Simulation summary

CoPd3 [I4/mmm] | DFT-HSE06 | magnetic moment per atom 0.78 μB/atom [measured: CoPd3 (phase not stated): saturation moment per atom = 0.85 μB (extrapolated to 0 K and infinite field, magnetic induction)]
Mn2CoIrPt4 [P4/mmm, tetragonal], superlattice with 1/1 periodicity | DFT-PBEsol | magnetic moment per atom 1.04 μB/atom
USTe [P4/nmm, tetragonal] | DFT-HSE06 | magnetic moment per atom 0.67 μB/atom [measured: USTe (PbCl2 type, Pnma): saturation moment per atom = 0.23 μB]
EuCuSeF [P4/nmm, tetragonal] | DFT-PBEsol | magnetic moment per atom 1.75 μB/atom
TaNbCr3Co [P2/c, monoclinic], superlattice with 2/2 periodicity | DFT-PBEsol | magnetic moment per atom 0.07 μB/atom
Co4Ag2AlSn [P4/mmm, tetragonal], superlattice with 2/2 periodicity | DFT-r2SCAN (remark: doubtful: it relaxed to a cell whose proportions differ from the given one's by over 8%) | magnetic moment per atom 0.72 μB/atom
VWO4 [Pmn2_1, orthorhombic], superlattice with 2/2 periodicity | DFT-HSE06 | magnetic moment per atom 0.35 μB/atom
WFePt2 [P4/mmm, tetragonal] | mBEEF | magnetic moment per atom 0.86 μB/atom